Compound & Case & Method & Remark & Result \\
\hline
clean Ta(110) surface & surface Ta atom (bonded to 10 Ta, and to Cl and Hf of the adsorbate; 0.1 Å above the adsorbate-free surface's top heavy atom) beside the adsorbed product of the step HfCl4 → HfCl3* + Cl*, surface coverage 0.81 nm⁻² & r²SCAN ΔSCF on r²SCAN+rVV10 geometries & its lab check passed, but had no case like this; the product may have lower forms & Ta 4f7/2 BE (vs. E$_{F}$, one-point calibration to experiment) 22.08 eV; binding energy offset of the tantalum 4f7/2 photoemission peak from the substrate's own peak 0.51 eV; initial-state Ta 4f7/2 chemical shift referenced to the substrate signal 0.58 eV; Ta 4f7/2 final-state shift vs. the substrate line -0.07 eV \\
clean, distorted cubic TaN(100) surface & surface Ta atom (bonded to 5 N, and to N of the adsorbate; 0.6 Å below the adsorbate-free surface's top heavy atom) beside intact adsorbed pyrrole, surface coverage 0.65 nm⁻² & RPBE ΔSCF on r²SCAN+rVV10 geometries & its lab check passed, but had no case like this; the thin slab distorts; the surface is metastable, as it has a lower form; the slab is probably too thin, so it may be 0.4 eV off; its calibration, in a metal, may not carry over & Ta 4f7/2 BE (vs. E$_{F}$, one-point calibration to experiment) 23.73 eV \\